Computed values

* first transition state in the aqueous cleavage of the Si-C bond of Si(OH)3-CH=CH2 (a cluster model of a low-k film, as made or after a plasma) by HF, 3 further explicit waters, etchant at 1 mol/L, associative path; at this point: Si-F forms and H transfer: ωB97M-V/SMD//B3LYP-D4 Si-C Wiberg bond order (bond to the leaving group) 0.75, intrinsic atomic orbital charge on the central Si 1.81 e, intrinsic atomic orbital charge on the leaving C -0.60 e, Si-F Wiberg bond order (forming bond) 0.22